{"formula": "monoclinic C12H11Br4NO2", "sg": "P2_1, #4", "xc": "r2SCAN + SOC", "VB spin splitting [meV]": 25, "energy separation of the spin-split conduction bands [meV]": 2}
{"formula": "Sr2OIF", "sg": "Cmme", "xc": "r2SCAN + SOC", "VB spin splitting [meV]": 0.00, "coefficient α of the SOC-induced valence-band spin splitting [eV Å]": 0.00, "energy separation of the spin-split conduction bands [meV]": 0.00, "linear spin-splitting coefficient of the conduction band [eV Å]": 0.00}
{"formula": "monoclinic Co1 H6 Li3", "sg": "C2/m, #12", "xc": "r2SCAN + SOC", "VB spin splitting [meV]": 0.00, "coefficient α of the SOC-induced valence-band spin splitting [eV Å]": 0.00, "energy separation of the spin-split conduction bands [meV]": 0.00, "linear spin-splitting coefficient of the conduction band [eV Å]": 0.00}
{"formula": "rhombohedral Br6 Ge1 K2 Pb1", "sg": "R3, #146", "xc": "r2SCAN + SOC", "VB spin splitting [meV]": 7, "coefficient α of the SOC-induced valence-band spin splitting [eV Å]": 0.36, "split-off gap in the conduction band [eV]": 0.95, "energy separation of the spin-split conduction bands [meV]": 66, "linear spin-splitting coefficient of the conduction band [eV Å]": 1.0}
{"formula": "triclinic ordered Sr0.5Ca0.5Zr4P6O24", "sg": "P-1, #2", "xc": "r2SCAN + SOC", "VB spin splitting [meV]": 0.00, "coefficient α of the SOC-induced valence-band spin splitting [eV Å]": 0.00, "energy separation of the spin-split conduction bands [meV]": 0.00, "linear spin-splitting coefficient of the conduction band [eV Å]": 0.00}
{"formula": "HgCdGeO4", "sg": "Cmcm", "xc": "r2SCAN + SOC", "VB spin splitting [meV]": 0.00, "coefficient α of the SOC-induced valence-band spin splitting [eV Å]": 0.00, "energy separation of the spin-split conduction bands [meV]": 0.00, "linear spin-splitting coefficient of the conduction band [eV Å]": 0.00}
{"formula": "NaPO2F2", "sg": "P-1", "xc": "r2SCAN + SOC", "VB spin splitting [meV]": 0.00, "coefficient α of the SOC-induced valence-band spin splitting [eV Å]": 0.00, "energy separation of the spin-split conduction bands [meV]": 0.00, "linear spin-splitting coefficient of the conduction band [eV Å]": 0.00}
{"formula": "rhombohedral Ag3 F1 Se1", "sg": "R3, #146", "xc": "r2SCAN + SOC", "VB spin splitting [meV]": 13, "coefficient α of the SOC-induced valence-band spin splitting [eV Å]": 0.08, "energy separation of the spin-split conduction bands [meV]": 9, "linear spin-splitting coefficient of the conduction band [eV Å]": 0.23}